Simulation summary

With HISS, we obtain for NiAs-type NbS [P63/mmc] (+1% uniaxial strain along [1-100]) a computed energy gap of 0.0 eV. Calculations on Ca$_{2}$AgIn [P4/mmm] with DFT-PBEsol yield a heat of formation of -0.4 eV/atom. With DFT-HSE06, we obtain for Li2InAlSe3S [P1] a computed energy gap of 3.4 eV. Calculations on trigonal VReS₃Te [P3m1] (at the lattice parameters of MoReS₃Te) with rMS-RPBEl yield an average DOS within approximately ±0.2 eV of the Fermi level of 0.619 states/eV per atom, a spin polarization ratio near the Fermi energy of -26.83 % and a max. atomic spin moment m$_{s}$ of 0.843 Bohr magnetons. With DFT-r2SCAN, we obtain for AlTaW$_{4}$ [Cmmm] an average volume per atom of 16 A^3/atom. Calculations on ordered RbZnP$_{0.5}$As$_{0.5}$ [P$\bar{6}$m2] with DFT-PBEsol (remark: doubtful: two programs disagree under PBEsol) yield a mean phonon thermal conductivity κ$_{ph}$ at a temperature of 300 K of 2.997 W m⁻¹ K⁻¹, a phonon thermal conductivity perpendicular to the c-axis at 300 K of 3.967 W m⁻¹ K⁻¹, a lattice thermal conductivity κ$_{L}$ along c at 300 K of 1.058 W m⁻¹ K⁻¹ and an orientation-averaged phonon thermal conductivity at 300 K for isotopically pure material of 3.069 W m⁻¹ K⁻¹. With DFT (LDA), we obtain for Ga$_{2}$Al$_{2}$PBi$_{3}$ [Amm2] an average DOS within approximately ±0.2 eV of the Fermi level of 0.086 states/eV per atom. Calculations on BeCdSe$_{2}$ [I$\bar{4}$2d] with PBEsol+D3 yield a harmonic mean of the directional hole effective masses of 0.327 m_e.